Calculated properties

We ran ωB97M-V/SMD//B3LYP-D4 on the aqueous Sc–O cleavage intermediate of ScCl2(H2O)-OSc(OH)2(H2O) (cluster model for Sc2O3) with HCl as the attacking reagent (3 further explicit waters, etchant at 1 mol/L, its parts already together, a path on which the metal first binds the new group; at this point: with the bond whole and a new group other than water on the metal) and found that its Sc-O Wiberg bond order (bond to the leaving group) is 0.46, its intrinsic atomic orbital charge on the central Sc is 1.05 e and its intrinsic atomic orbital charge on the leaving O is -0.82 e.
When the third activated complex of the reaction in which an aqueous HF2⁻ ion breaks the scandium–oxygen bond of the Sc2O3 model compound ScCl2(H2O)-OSc(OH)2(H2O) (3 further explicit waters, etchant at 1 mol/L, a path on which the metal first binds the new group; at this point: 2 H transfers) is calculated with ωB97M-V/SMD//B3LYP-D4, the Sc-O Wiberg bond order (bond to the leaving group) is 0.28, the intrinsic atomic orbital charge on the central Sc is 1.21 e and the intrinsic atomic orbital charge on the leaving O is -0.79 e.